formula & theory & remark & electron barrier [eV] & hole barrier [eV] \\
\hline
ScB$_{2}$ contact on SiGe (110) & r2SCAN with HSE06 band edges & this method failed its lab check & 0.64 & 0.39 \\